When a surface Zr atom (bonded to 6 O, and to N of the adsorbate; 1.0 Å below the adsorbate-free surface's top heavy atom) beside the adsorbed product of the step O-H* + Zr(NEtMe)4 → O-Zr(NEtMe)3* + HNEtMe on hydroxyl-covered monoclinic ZrO2(001) with a bridging OH density of 7.5 × 10¹⁴ cm⁻² (θ = 0.93 nm⁻²) is calculated with r2SCAN+rVV10 (remark: the product may have lower forms), the min. Zr-O bond distance is 2.02 Å, the longest Zr–O bond is 2.43 Å and the Zr–N bond length to the adsorbate is 2.57 Å.